binary-encounter-Bethe (BEB) theory on G0W0 levels//ωB97X-D3(BJ) run on gaseous YCl2(NEt2), name: dichloro(diethylamido)yttrium (remark: not checked against measurements) finished: electron-impact TICS at 70 eV = 25.5 Å², electron-impact TICS at 100 eV = 24.6 Å², electron-impact TICS at 200 eV = 19.2 Å², electron-impact TICS at 500 eV = 11.1 Å², electron-impact TICS at 1000 eV = 6.69 Å²
r2SCAN+rVV10 run on Mg-W codoped zincblende GaN with 37.5% and 12.5% of the cations replaced, respectively, zero stress, one Ga24Mg18W6N48 special quasirandom structure (SQS) finished: mean Bader charge on Ga atoms = 1.61 e, mean Bader charge on Mg atoms = 1.69 e, mean Bader charge on W atoms = 2.44 e, mean Bader charge on N atoms = -1.75 e
r²SCAN run on Mg substitution for Si at the (113) TB of C54 TiSi2, substituting on the most open Si site, one solute atom per 0.72 nm², with a the shortest axis and c the longest (remark: not checked against measurements) finished: E_seg vs. substitutional solute in bulk TiSi2 (E_seg < 0: segregation favored) = -1.62 eV
r2SCAN on HSE06 geometries run on C in Fd-3m, W on C's site, charge +1, spin 1/2, about D2d symmetry, nucleus: C with 4 C at 1.53 to 1.56 Å, 2.97 Å from the atom with the most spin, mean of 4 alike (remark: in a test radical the isotropic part was over 25% off the all-electron value) finished: isotropic HFCC for ¹³C = -2.22 MHz, dipolar part of the ¹³C hyperfine interaction, (A∥ − A_iso)/2 = 0.54 MHz
rev-vdW-DF2 run on MoO3/Mo(321), slab area 1.11 × 10⁻¹⁴ cm² per cell (remark: lies above a mixture of thinner and denser layers in rev-vdW-DF2) finished: eΦ at an adsorbate coverage of 4.5 per nm² = 5.60 eV, Bader net charge per adsorbed species (mean) at 4.5/nm² = -1.44 e
r2SCAN+rVV10 run on ZrCp(NMe2)3 adsorbed on Si(100)-(2×1), with one F on each dimer atom, coverage 0.85 per nm², intact (remark: at best metastable, as a reacted form is lower in r2SCAN+rVV10) finished: deformation energy of the surface = 2.31 eV, molecular deformation energy on adsorption = 1.36 eV, interaction energy between the deformed adsorbate and the deformed surface = -5.15 eV, dispersion component of the adsorption energy from the nonlocal correlation functional = -0.84 eV
PBEsol ΔSCF on r2SCAN+rVV10 geometries run on (-111)-oriented monoclinic HfO2 after surface hydroxylation (2.3 × 10¹⁴ terminal and 2.3 × 10¹⁴ bridging OH groups/cm²), C atom (in C4H12N2Sn; bonded to 3 H and N; one of 4 alike) of the adsorbed product of the step O-H* + O-Sn(NMe2)3* → (O)2Sn(NMe2)2* + HNMe2 (earlier: Sn(NMe2)4 binds at O-H and loses NMe2 as HNMe2), coverage 0.76 × 10¹⁴ cm⁻² (remark: not checked against measurements; the product may have lower forms) finished: C 1s core-level shift relative to C bonded to 3 H and N in gas-phase Sn(NMe2)4 = -0.45 eV
r²SCAN run on CdS in F-43m finished: q_Bader(Cd), 4-fold S-coordinated site = 0.92 e, q_Bader(S), 4-fold Cd-coordinated site = -0.92 e
B3LYP-D4/C-PCM run on transition state 2 in the aqueous-phase scission of the Ge-Ge bond of GeH2(GeH3)-GeH3, a cluster model of Ge, by the OH⁻ anion, no further explicit waters, etchant at 1 mol/L, associative path; at this point: Ge-Ge breaks finished: Ge–Ge distance to the leaving group = 2.802 Å, imaginary-mode frequency ν_i (magnitude) = 92 cm^-1
HISS run on H interstitial in amorphous In-Sn-O (In:Sn = 5:1), per-site values, averaged (remark: a learned potential made the glass; not checked against measurements; leaves out levels buried in the valence band, so may be too shallow; some of its traps are shallow in r2SCAN, and may ionise in a larger cell) finished: filled Kohn-Sham defect level relative to the conduction band minimum, charge -1, as a hydroxyl beside two trapped electrons = -1.24 eV
r²SCAN run on a-InGaZnO (In:Ga:Zn = 1:2:1), O atom (bonded to 2 In and 2 Zn; 3.08 Å from the defect) at an O vacancy (charge +2; the missing O was bonded to 1 In, 1 Ga and 1 Zn; nearest metals Ga at 1.9 Å, Zn at 2.1 Å, In at 3.0 Å, In at 3.1 Å and In at 3.4 Å) (remark: not checked against measurements; a learned potential made the glass; the structure isn't a minimum in HSE06; includes a lasting rearrangement of the glass; without the cell's charged background, about 0.2 eV higher per unit of positive charge; with the core hole its sign may differ) finished: initial-state O 1s binding energy relative to the average for oxygen in the defect-free film = 0.11 eV, initial-state chemical shift of the O 1s XPS binding energy from the same atom's defect-free value = 0.38 eV
PBEsol on HSE06 geometries run on rutile GeO2 in P42/mnm, Ni on Ge's site, charge -2, spin 1, about D2h symmetry, nucleus: O with 2 Ge at 1.81 Å and 1 Ni at 1.99 Å, 1.99 Å from the atom with the most spin, mean of 4 alike (remark: the sign means little, as η is near 1) finished: electric quadrupole interaction constant eQV_zz/h of O-17 = -6.76 MHz
HSE06 on r2SCAN+rVV10 geometries run on polar Pca2₁ phase of HfO2 with 6.25 cat.% Sc and compensating vacancies on 1.56% of O sites, (001) epitaxial film, biaxial strain of 0%, alloy modelled by one Hf30Sc2O63 SQS, spatially uniform switching by oxygen transit through the metal planes, via Pbcm (remark: not checked against measurements) finished: ferroelectric switching energy barrier = 194.9 meV per formula unit
PBEsol on HSE06 geometries run on wurtzite GaN, vacancy–Mn complex (V_N–Mn_Ga), charge +2, spin 3/2, about Cs symmetry, nucleus: Ga with 3 N at 1.89 Å, 3.45 Å from the atom with the most spin (remark: may be spin-contaminated) finished: ⁶⁹Ga quadrupolar coupling constant C_Q = 85.6 MHz, spin-up minus spin-down electron count in the atom's Voronoi cell = -0.100 electrons
PBEsol run on pristine Ru(0001) slab, band of the C-O stretch of CO bonded to Ru (one mode per cell) at the reacting site after the step Ni(CO)4 → Ni(CO)3* + CO*, computational cell 1.0 nm² in area (remark: such values missed their lab check in r2SCAN+rVV10; the product may have lower forms) finished: ν̃_harm = 1998 cm^-1
RPBE//rev-vdW-DF2 run on dissociation of adsorbed CH3N(CH3)CHCH2 into adsorbed N(CH3)2 and CH2CH on the Al-terminated NiAl(100) surface finished: E_TS − E_IS, with the adsorbed reactant as initial state = 0.93 eV, transition-state level on the energy profile, with the gas-phase reactant as zero = -0.30 eV